[mBEEF] tetragonal Cu4Ni2Ca (101) [No. 139], 11.3 Å thick: work function Φ = 4.52 eV